At the r²SCAN+D3(BJ) level, a freestanding sheet of ordered W₀.₅Mo₀.₅S₀.₅Se₁.₅ [P2₁/m] (N = 4 layers) shows an electron effective mass of 1.19 m₀. At the HSE06+D3 level, CdBr₂ [R3̄m] shows an electron effective mass of 0.29 m₀.